According to DFT (r2SCAN), a neutral Al-on-In antisite (site 2 of 5) in In5AlN6 (space group P3m1) (36-atom cell, from the pure elements) has a formation energy of -2.9 eV. According to DFT (r2SCAN), a neutral Ca vacancy (V$_\text{Ca}$) (site 1 of 3) in Pd$_2$Ca$_5$Ge (space group Fmmm) (32-atom cell, from the pure elements) (remark: doubtful: a label or description may not fit the structure that was computed) has a formation energy of 1.1 eV. According to r2SCAN+D3(BJ), a neutral As vacancy (V$_\text{As}$) (site 1 of 4) in AlGa$_6$As$_4$Sb$_3$ (space group Cm) (42-atom cell, from the pure elements) (remark: doubtful: it includes the strain energy of another functional's geometry) has a formation energy of 3.2 eV. At the SG4 level, a neutral Ru vacancy (V$_\text{Ru}$) in RuLa$_2$Si (space group R3m) (28-atom cell, from the pure elements) (remark: doubtful: it includes the strain energy of another functional's geometry) shows a formation energy of 1.9 eV. At the r2SCAN+rVV10 level, a neutral Co vacancy (V$_\text{Co}$) in CoAuNa$_2$O$_4$ (space group Amm2) (32-atom cell, from the pure elements) (remark: not the ground state) shows a formation energy of 5.7 eV. According to DFT (LDA), a neutral In vacancy (site 2 of 3) in In4Bi3 (space group R-3) (28-atom cell, In-rich) (remark: doubtful: it includes the strain energy of another functional's geometry) has a formation energy of 0.2 eV. At the DFT (r2SCAN) level, a neutral Al antisite on the Ag site (Al$_\text{Ag}$) (site 1 of 3) in Al$_6$Ag$_6$La (space group C2/m) (26-atom cell, from the pure elements) shows a formation energy of 0.1 eV. At the r2SCAN+SOC level, a neutral Zr vacancy (V$_\text{Zr}$) (site 1 of 2) in Pt$_4$Zr$_3$Sb$_4$ (space group I$\bar{4}$2m) (33-atom cell, from the pure elements) (remark: doubtful: it includes the strain energy of another functional's geometry) shows a formation energy of 4.9 eV. According to mBEEF, a neutral Ti antisite on the Ni site (Ti$_\text{Ni}$) in AlNiPdTi (space group F$\bar{4}$3m) (32-atom cell, from the pure elements) has a formation energy of 0.8 eV. At the r2SCAN+D3(BJ) level, a neutral Zr interstitial (Zr$_\text{i}$) in VZrAt$_6$ (space group P$\bar{3}$1m) (24-atom cell, from the pure elements) shows a formation energy of 0.8 eV. According to r2SCAN+SOC, a neutral Ag antisite on the Sn site (Ag$_\text{Sn}$) in SnAg$_2$Sb (space group P2$_1$/m) (32-atom cell, from the pure elements) (remark: doubtful: it includes the strain energy of another functional's geometry) has a formation energy of 0.1 eV. According to PET-OMat-S (machine-learned potential), a neutral Fe vacancy (V$_\text{Fe}$) (next to 6 Co and 6 Ni) in Ni$_3$PtCo$_2$Fe$_2$ (space group Pmm2) (32-atom cell, from the pure elements) has a formation energy of 2.1 eV. According to DFT (PBEsol), neutral C in an interstitial position (C$_\text{i}$) in W$_5$Nb$_3$ (space group Im$\bar{3}$m) (32-atom cell, W-rich) has a formation energy of 0.7 eV. At the DFT (r2SCAN) level, a neutral K vacancy (V$_\text{K}$) in RuTiK$_2$O$_6$ (space group Fm$\bar{3}$m) (40-atom cell, from the pure elements) shows a formation energy of 4.2 eV. According to DFT (LDA), a neutral Sn vacancy (next to 2 S and 4 Se) in Sn2Ge3S2Se3 (space group Cm) (50-atom cell, from the pure elements) (remark: doubtful: it includes the strain energy of another functional's geometry) has a formation energy of 0.7 eV. According to SCAN+rVV10, a neutral Ge vacancy (V$_\text{Ge}$) in TaTi$_3$Ge$_2$Si$_6$ (space group C222) (24-atom cell, from the pure elements) (remark: doubtful: it includes the strain energy of another functional's geometry) has a formation energy of 2.3 eV.